Simulation summary

According to CHGNet 0.3.0 (machine-learned potential), Bi2In2S5O in P1 (ε_biax = -0.75% in the (010) plane) has an atomic volume of 23.7 Å³/atom. According to HSE06+D3(BJ), VSn2Se6 in R-3 (remark: not the ground state; doubtful) has a density of states within about 0.2 eV of the Fermi energy of 0.308 states/eV per atom. At the MACE-MPA-0 (machine-learned potential) level, AgSc2In in Pmmm shows an E_f of -0.38 eV/atom. According to r2SCAN+D3(BJ)-ATM, ZnGa2GeO6 in P-3m1 (remark: doubtful: the gap is so narrow that the bands may be crossed or inverted) has a theoretical lowest direct band-gap energy E_dir of 0.137 eV. According to r2SCAN, SrMgZn2F8 in Cmmm has an effective mass of electrons of 0.53 mₑ. According to r2SCAN+SOC, RuSi in Pnma (constrained to the PtSi lattice) has a density of states within about 0.2 eV of the Fermi energy of 0.838 states/eV per atom. According to r2SCAN, InGa3O6 in Cm has a max. Γ phonon freq. (computed cell) of 741.0 cm⁻¹. According to PBEsol, BeCdSe2 in Pmn2_1 has an effective mass of electrons of 0.15 mₑ. At the HSE06 level, Ga3AlSb4 in Pm shows a theoretical band-gap energy of 0.78 eV. At the r2SCAN level, Ba2MgP2 in Cmc21 shows a hole effective mass (harmonic mean over directions) of 0.568 mₑ. At the HSE06 level, CoPS in Pmn2_1 ([100] axis strained uniaxially by +1%) shows an atomic volume of 13.4 Å³/atom. At the PET-OMat-S (machine-learned potential) level, TlSrSCl in R3m shows a Voigt–Reuss–Hill shear modulus of 8.07 GPa, a VRH Young's modulus of 20.45 GPa, an elastic stiffness c11 of 41.36 GPa, an elastic stiffness c12 of 12.66 GPa, an elastic stiffness c13 of 7.50 GPa and an elastic stiffness c33 of 14.04 GPa. At the HSE06 level, Cd4S2SeTe in R3m shows an atomic volume of 28.6 Å³/atom. At the r2SCAN+D3(BJ) level, Na2ZrO3 in C2/c (constrained to the Na2TiO3 lattice) shows a theoretical lowest direct band-gap energy E_dir of 4.615 eV. According to r2SCAN, HgZn4SSe4 in I-4m2 has a hole effective mass (harmonic mean over directions) of 0.278 mₑ. According to PBEsol, CaMnCoP2 in I-4m2 has a K_0 of 106 GPa. At the PBEsol level, Sc3NiCu2 in Cmmm (at 2 GPa) shows a min. optical phonon freq. at Γ (imag. as negative) of 47.19 cm⁻¹. According to HSE06, CoIrPt8 in P4/m has a density of states within about 0.4 eV of the Fermi energy of 0.711 states/eV per atom, a spin polarisation near the Fermi level of -16.44 % and a maximum atom-resolved spin moment of 2.529 μB. According to HSE06, Mg2Sn3S3Se2 in R-3m has an E_f of -0.76 eV/atom. According to HSE06, BaSr2Zn in I4/mmm has an atomic volume of 45.3 Å³/atom. At the LDA level, CaAgRhH6 in F-43m ([001] axis strained uniaxially by -0.75%) shows an atomic volume of 8.8 Å³/atom. At the TPSS level, Ga3Al2N4Sb in R3m shows a theoretical band-gap energy of 0.00 eV. At the HLE16 level, FrRb2I2Br in Cm (remark: doubtful) shows a hole effective mass (harmonic mean over directions) of 4.165 mₑ. According to r2SCAN, RbLiZnS2 in C2/c (ε_biax = +3% in the (100) plane) has a longest center-to-vertex distance in the Zn coordination polyhedron of 2.391 Å and an out-of-plane strain ε_⊥ for the (100) orientation of -3.069 %. According to r2SCAN, BaSrCa2P2O in I4mm has an atomic volume of 24.7 Å³/atom. At the HSE06 level, RhPt in R-3m (remark: doubtful: it includes the strain energy of another functional's geometry) shows an energy relative to the P4/mmm phase of 2.92 meV per atom. According to HISS, LaPtBiO6 in P312 has a K_0 of 152 GPa. According to HSEsol, TaSi2C3 in P3m1 ([0001] axis strained uniaxially by +1%) has a min. optical phonon freq. at Γ (imag. as negative) of 55.93 cm⁻¹. According to PBEsol, CsTlZrF6 in P312 has a K_0 of 15 GPa. At the optB88-vdW level, Hf2Mo in I4/mmm shows a density of states within about 0.2 eV of the Fermi energy of 1.427 states/eV per atom and a ⟨v_F⟩ of 3.195 10⁵ m/s. At the DD-RSH-CAM level, SiS2 in Fdd2 shows a theoretical band-gap energy of 5.17 eV. At the r2SCAN level, Mg2Zn3O5 in I-4m2 (-3% equibiaxial strain in (001), other strain components zero) shows an energy difference ΔE with respect to the unstrained lattice of 21.97 meV per atom and a mean in-plane normal stress in the tension-positive convention of -10.29 GPa.